HISS predicts that an O vacancy with 2 La in place of 2 Hf beside it near the interface of orthorhombic HfO2(100) on amorphous SiO2 (0.3 Å into the orthorhombic HfO2 from interface 1) (remark: one site in one model; involves a charge at which the stack's own anions bond to each other; the same calculation in HSE06 missed its lab check) has a CTL (+2/0) relative to the o-HfO₂ VBM of 1.91 eV.